{"compound": "Fm-3m Rb2Te(111) on P63/mmc MoSe2(0001)", "method": "r2SCAN+rVV10 with HSE06 band edges", "valence band offset Ev(film) − Ev(substrate) [eV]": 0.947, "conduction band offset Ec(film) − Ec(substrate) [eV]": 2.07}
{"compound": "AlScYLaO6", "space_group": "P42", "method": "DD-r2SCANH with spin-orbit coupling", "Eg^dir − Eg (DD-r2SCANH) [eV]": 0.00}
{"compound": "BeCsP", "space_group": "P63/mmc", "method": "DFT (r2SCAN)", "mass density [g/cm³]": 3.93, "decomposition energy (negative if stable) [meV per atom]": 137, "cohesive energy [eV per atom]": 3.08}
{"compound": "Co3Si6H", "space_group": "R-3m", "method": "DFT (r2SCAN)", "calculated band gap [eV]": 0.00}
{"compound": "Bi(0001) on SnO2-ended BaSnO3(001) (cubic perovskite structure)", "method": "r2SCAN+rVV10 with HSE06 band edges", "Schottky barrier height for electrons [eV]": 0.129}
{"compound": "P42/nmc ZrO2(101) on I4/mmm Th2N2Te(101)", "method": "r2SCAN+rVV10", "work of separation [J/m²]": 1.00, "minimum interfacial distance [Å]": 2.03, "dipole potential step across the interface [eV]": 1.47}
{"compound": "In2Se3-oct on CdPSe3", "method": "HSE06 with r2SCAN's spin-orbit shift", "calculated bandgap of the bottom layer [eV]": 2.37, "calculated bandgap of the top layer [eV]": 1.50}
{"compound": "Si(110) (Fd-3m)/Gd3NbO7(100) (Cmcm) stack, fit 2", "method": "r2SCAN+rVV10 with HSE06 band edges", "remark": "4f levels left out", "valence band offset Ev(film) − Ev(substrate) [eV]": 3.38, "conduction band offset Ec(film) − Ec(substrate) [eV]": 0.241}